* Nb3Zn3N in Fd-3m: DFT-r2SCAN modulus of rigidity 110 GPa, Young's modulus E 275 GPa
* UScBa2O6 in Fm-3m: DFT-r2SCAN modulus of rigidity 75 GPa, Young's modulus E 192 GPa
* AgCd2AlSe4 in I-42m: DFT-r2SCAN modulus of rigidity 17 GPa, Young's modulus E 45 GPa
* GaCu2BSe4 in I-4: DFT-r2SCAN modulus of rigidity 40 GPa, Young's modulus E 104 GPa
* Ga2Cu2Er in P4/nmm: DFT-r2SCAN modulus of rigidity 37 GPa, Young's modulus E 100 GPa
* ordered Hg0.5Zn0.5Se in R3m: r2SCAN+rVV10 modulus of rigidity 19 GPa, Young's modulus E 51 GPa
* In2S in R-3m: r2SCAN+rVV10 modulus of rigidity 15 GPa, Young's modulus E 40 GPa
* rhombohedral Bi2Se3 in R-3m: r2SCAN+D4 modulus of rigidity 19 GPa, Young's modulus E 47 GPa; vs lab value: Bi2Se3 (R-3m): Young's modulus = 70 GPa (360 nm film on c-plane sapphire, nanoindentation)
* pyrochlore Lu2V2O7 in Fd-3m: DFT-r2SCAN modulus of rigidity 99 GPa, Young's modulus E 258 GPa
* RbCO2N5 in Cc: r2SCAN+rVV10 modulus of rigidity 9 GPa, Young's modulus E 24 GPa
* CaTi2O5 in Cmcm: DFT-r2SCAN modulus of rigidity 67 GPa, Young's modulus E 178 GPa
* MoTaB2 in Amm2: DFT-r2SCAN modulus of rigidity 210 GPa, Young's modulus E 514 GPa
* HfLi2P2 in P-3m1: r2SCAN+rVV10 modulus of rigidity 57 GPa, Young's modulus E 135 GPa
* Sr(SeH)I in P63mc: r2SCAN+rVV10 modulus of rigidity 5 GPa, Young's modulus E 13 GPa
* SnSc2Se in R-3m: DFT-r2SCAN modulus of rigidity 32 GPa, Young's modulus E 83 GPa
* Ga4Zn4Cu4Y in I4/mmm: DFT-r2SCAN modulus of rigidity 71.1 GPa, Young's modulus E 176 GPa
* In3AuZr4 in P4/mmm: r2SCAN+rVV10 modulus of rigidity 55 GPa, Young's modulus E 141 GPa
* Cu17Y2 in R-3m: DFT-r2SCAN modulus of rigidity 46.1 GPa, Young's modulus E 124 GPa
* ytterbium dibromide in Pbcn: DFT-r2SCAN modulus of rigidity 11 GPa, Young's modulus E 29 GPa
* La4GeTe3 in Pm-3m: r2SCAN+rVV10 modulus of rigidity 32 GPa, Young's modulus E 82 GPa
* NbCs2F6 in P-3m1: DFT-r2SCAN modulus of rigidity 12 GPa, Young's modulus E 31 GPa
* GaCo2Fe8 in R3m: DFT-r2SCAN modulus of rigidity 85 GPa, Young's modulus E 221 GPa
* zinc iodate in P21: r2SCAN+U modulus of rigidity 20 GPa, Young's modulus E 50 GPa
* MnBa2Te3 in Pnma: r2SCAN+rVV10 modulus of rigidity 18 GPa, Young's modulus E 46 GPa
* TaZnO3 in P-31m: DFT-r2SCAN modulus of rigidity 33 GPa, Young's modulus E 89 GPa
* SnNiEr in Pnma: DFT-r2SCAN modulus of rigidity 47 GPa, Young's modulus E 123 GPa
* Co6Fe in C2/m: DFT-r2SCAN modulus of rigidity 108 GPa, Young's modulus E 276 GPa
* La2O in R-3m: r2SCAN+rVV10 modulus of rigidity 17 GPa, Young's modulus E 45 GPa
* Pb(OH)Cl in C2/m: r2SCAN+rVV10 modulus of rigidity 15 GPa, Young's modulus E 39 GPa
* BeRh2Ti in Fm-3m: DFT-r2SCAN modulus of rigidity 108 GPa, Young's modulus E 279 GPa
* PdLi2Ge in F-43m: DFT-r2SCAN modulus of rigidity 38 GPa, Young's modulus E 100 GPa
* Mg15Sr2Li2 in R-3m: DFT-r2SCAN modulus of rigidity 22 GPa, Young's modulus E 53 GPa